r2SCAN meta-GGA run on TaNb2B2 (P4/mbm) finished: Ta 5d partial density of states at the Fermi level per eV per Ta atom = 0.39, Nb 4d partial density of states at the Fermi level per eV per Nb atom = 0.31, B 2p partial density of states at the Fermi level per eV per B atom = 0.083
r2SCAN meta-GGA run on tau7-Fe2Al3Si3, Fe-57 Moessbauer spectrometry finished: average Mössbauer isomer shift with respect to α-iron = 0.07 mm/s
r2SCAN meta-GGA run on Na2Cr2AsS6 (C2/m) finished: mean Na Bader volume = 9.4 Å^3, mean Cr Bader volume = 9.6 Å^3, mean As Bader volume = 13.5 Å^3, mean S Bader volume = 27.3 Å^3
r2SCAN+rVV10 run on SrAgBiSe3 (P2_1/m, No. 11) finished: nearest-neighbour bond length d(Ag–Se) = 2.72 angstrom, nearest-neighbour bond length d(Bi–Se) = 2.89 angstrom, nearest-neighbour bond length d(Sr–Se) = 3.16 angstrom
r2SCAN meta-GGA run on YPt4In4 (P6_3/mmc, No. 194) finished: heat of formation = -0.82 eV atom⁻¹
r2SCAN meta-GGA run on MnPtZn4 (P21/m) finished: electric field gradient V_zz at Mn = -5.46 ×10²¹ V/m², asymmetry parameter of the electric field gradient at Mn = 0.12, magnitude of the Mn quadrupole coupling constant = 43.6 MHz, highest NQR transition frequency for Mn = 13.0 MHz
r2SCAN meta-GGA run on TlMnScS3 (Cmcm) finished: net spin moment = 0.00 Bohr magnetons per atom
r2SCAN+rVV10 run on Cs3PaNp2S6 (C2/m), 237Np Mössbauer spectrum finished: Np Mössbauer shift δ (w.r.t. NpAl2) = 23 mm/s
r2SCAN meta-GGA run on SrPdPuS3 (P2_1/m, No. 11) finished: density of states at the Fermi level with spin-orbit coupling = 0.55 per eV per atom
r2SCAN meta-GGA run on Sc2Rh6C (Fm-3m, No. 225) finished: volume-normalized absorption cross section of a small nanosphere in water (400–700 nm) = 12 μm²/μm³, volume-normalized absorption cross section of a small nanosphere in water (700–1350 nm) = 6.0 μm²/μm³
r2SCAN+rVV10 run on SrScBi2 (R-3m) finished: absorptive part of the interband relative permittivity at 0.5 eV = 6.1, absorptive part of the interband relative permittivity at 0.75 eV = 18, absorptive part of the interband relative permittivity at 1 eV = 17, absorptive part of the interband relative permittivity at 1.25 eV = 11, absorptive part of the interband relative permittivity at 1.5 eV = 11, absorptive part of the interband relative permittivity at 2 eV = 10
r2SCAN meta-GGA run on Ti2WSn (P4/mmm, No. 123), Sn-119 Moessbauer spectrometry finished: Sn isomer shift relative to CaSnO3 or SnO2 = 1.47 mm/s, Mössbauer quadrupole splitting of tin = -0.25 mm/s, electric field gradient V_zz at Sn = 3.06 ×10²¹ V/m², asymmetry parameter of the electric field gradient at Sn = 0.00
r2SCAN+rVV10 run on In2SnSe4 (P-42m, No. 111) finished: effective mass of electrons = 0.40 m_0
r2SCAN+rVV10 run on Cd3Tl2Sb3 (C2/m, No. 12) finished: atomic volume = 29.2 Å^3/atom
r2SCAN meta-GGA run on filled skutterudite SrRu4P12 finished: heat of formation = -0.69 eV atom⁻¹
HSE06 hybrid DFT run on TlAlF4 (I4/mcm) finished: calculated energy gap = 5.42 eV
r2SCAN meta-GGA run on Ti2P (Pnma, No. 62) finished: average interband contribution to Im(ε) in the 800–2500 nm range = 36
r2SCAN meta-GGA run on GeTa3(PO4)6 (R3, No. 146) finished: mean Ge Bader volume = 5.7 Å^3, mean Ta Bader volume = 9.4 Å^3, mean P Bader volume = 2.7 Å^3, mean O Bader volume = 16.1 Å^3
r2SCAN meta-GGA run on MgTi2Ir2CuAl2 (P-4m2, No. 115) finished: electric field gradient V_zz at Mg = 0.09 ×10²¹ V/m², asymmetry parameter of the electric field gradient at Mg = 0.00, magnitude of the Mg quadrupole coupling constant = 0.453 MHz, highest NQR transition frequency for Mg = 0.136 MHz, electric field gradient V_zz at Ti = -0.77 ×10²¹ V/m², asymmetry parameter of the electric field gradient at Ti = 0.76
r2SCAN meta-GGA run on Rb3Ca2F7 (I4/mmm, No. 139) finished: effective mass of electrons in the (001) plane = 0.53 m_0, electron m* (∥ c) = 0.69 m_0
r2SCAN shifted to the HSE06 gap run on BiZn2ScO6 (R3, No. 146) finished: long-wavelength limit of the optical refractive index n_∞ = 2.13, ion-clamped dielectric constant = 4.55, real refractive index (589 nm) = 2.22, birefringence Δn at long wavelengths = 0.048, birefringence at 589 nm = 0.051, reciprocal dispersive power = 16
r2SCAN meta-GGA run on TaPt6Al (P4/mmm) finished: heat of formation = -0.76 eV atom⁻¹
r2SCAN meta-GGA run on Zr2TiAl3 (P6_3/mmc, No. 194) finished: magnitude of the Ti quadrupole coupling constant = 20.6 MHz, highest NQR transition frequency for Ti = 4.41 MHz, electric field gradient V_zz at Al = -2.23 ×10²¹ V/m², asymmetry parameter of the electric field gradient at Al = 0.43, magnitude of the Al quadrupole coupling constant = 7.91 MHz, highest NQR transition frequency for Al = 2.30 MHz
r2SCAN+rVV10 run on HfP2O6F2 (P-3m1, No. 164) finished: calculated energy gap = 5.47 eV